DFT results

Cs2Sn2O3 (space group R-3m); r2SCAN+rVV10; effective hole mass mh* along the direction of largest mass 0.31 m0; energy separation between the highest and second-highest valence bands at the VBM k-point 2.18 eV; closest approach in energy of the next band to the lowest conduction band in the vicinity of the CBM 0.00 eV; smallest separation ΔE_min to the next band for near-edge hole states 2.09 eV; mean effective mass m* of the heavier charge carrier 0.43 m0
selenium disulfide (space group P-3m1, #164); r²SCAN; effective hole mass mh* along the direction of largest mass 0.88 m0; energy separation between the highest and second-highest valence bands at the VBM k-point 0.90 eV; closest approach in energy of the next band to the lowest conduction band in the vicinity of the CBM 0.55 eV; smallest separation ΔE_min to the next band for near-edge hole states 0.74 eV; average in-plane electron effective mass (r2SCAN) 0.13 m0